DFT results

Ti(C6H6)2/C54-TiSi2(111) (Si-terminated, Si precoverage 17.6 nm⁻²) (periodic surface cell of 1.82 square nanometres) was studied in rev-vdW-DF2 (remark: the layer is metastable), where its shortest bond from adsorbate Ti to surface Si equals 2.78 Å, its longest Ti-C bond length within the adsorbate equals 2.38 Å and its longest C-C bond length within the adsorbate equals 1.43 Å.